formula; case; functional; remark; EA [eV]
Bi6Sb2Se7S5; 2D sheet; GGA-PBEsol; doubtful; 5.17